First-principles data

In2Li2Rb3CsCl12 (space group R3m, #160) | HSE06@PBE | calculated VBM–CBM gap 4.75 eV
calcite-type gallium borate (space group R-3c, #167), V_Ga^{0} defect, calculated in a cell of 40 atoms | GGA-PBE | mean outward NN displacement Δr around the defect 0.141 angstrom | largest atomic shift in the host crystal 0.157 angstrom
PdTiGe (space group P-62m, #189), (10-10) slab, film 3.8 angstroms in thickness | SevenNet-0 (machine-learned potential) | specific surface energy 1.45 J m⁻²
WMoSe3Te (space group P3m1), Sb substituting for Te, 1 in 4 | GGA-PBE (remark: doubtful) | net spin magnetic moment per cell 0.439 μ_B | largest local magnetic moment (spin contribution) 0.056 μ_B
Al2Ga2P3As (space group R3m, #160), (11-20) slab, film 5.9 angstroms in thickness | LDA | CBM depth below vacuum 5.17 eV
WMnCo2P2 (space group Pmn2_1, #31) | GGA-PBEsol (remark: doubtful: it includes the strain energy of another functional's geometry) | mixing energy relative to CoWP and CoMnP in the Pnma structure 30.23 meV/atom
HgSr (space group Pm-3m, #221) | GGA-PBE | N(E) within ~0.4 eV of EF 0.704 states/eV per atom
hafnium silicon selenide (space group P4/nmm, #129), V_Si^{0} defect, relative to the pure elements, supercell of 24 atoms | GGA-PBEsol (remark: doubtful: it includes the strain energy of another functional's geometry) | ΔEf 2.61 eV
TlSe-type thallium indium ditelluride, Te_i^{0} defect, calculated in a cell of 32 atoms | HSE06@PBE (remark: doubtful: the step to a band edge, which was taken from another method's bands, may not hold here) | calculated maximum gap around the Fermi energy 0.769 eV | calculated HOMO-LUMO gap 0.769 eV; vs measured: undoped TlInTe2 (I4/mcm): band gap 0.86 eV (indirect)
thortveitite-type indium disilicate, (110) slab, film 5.2 angstroms in thickness | HSE06@PBE | calculated lowest direct bandgap 3.983 eV
PbSiGe2 (space group P3m1, #156) | r²SCAN | N(E) within ~0.4 eV of EF 0.116 states/eV per atom
AlIn4As5 (space group Cm, #8), V_As^{0} defect (site 4 of 5), calculated in a cell of 30 atoms | PBE0 (remark: doubtful: the moment doesn't fit the electron count, so bands are partly filled on this k-mesh) | calculated maximum gap around the Fermi energy 0.210 eV | calculated HOMO-LUMO gap 0.000 eV | net spin magnetic moment per cell 0.500 μ_B | largest local magnetic moment (spin contribution) 0.048 μ_B